Simulation summary

BEEF-vdW against the same mixture relaxed again predicts that Hf3NiSb7 [#62] (compare: mixture) has an energy in BEEF-vdW above the mixture of its competing phases of 26 meV per atom.
BEEF-vdW against the same mixture relaxed again gives Ni20Sn3B6 [#225] (compare: mixture) an energy in BEEF-vdW above the mixture of its competing phases of 7 meV per atom.
BEEF-vdW against the same mixture relaxed again gives Zr2AlN [P63/mmc] (compare: mixture) an energy in BEEF-vdW above the mixture of its competing phases of 40 meV per atom.
BEEF-vdW against the same mixture relaxed again predicts that Ta9In3N4 [#193] (compare: mixture) has an energy in BEEF-vdW above the mixture of its competing phases of 72 meV per atom.